Compound, Space group, System, Method, Remark, "Near-Fermi-level density of states (DOS, window half-width ≈ 0.4 eV) [states/eV per atom]"
corundum-type Ti2O3, R-3c, "Ir substituting for Ti, 1 in 16", HSE06, "doubtful: a missing or small moment may come from starting with too little spin, or none", 0.246